When CaB<sub>2</sub>C<sub>16</sub> (space group Cmmm) is calculated with r2SCAN, the mean atomic volume is 11.6 Å3/atom. When (NO)2(B2F7)(BF4) (space group C2) is calculated with r2SCAN+rVV10, the mean atomic volume is 12.1 Å3/atom.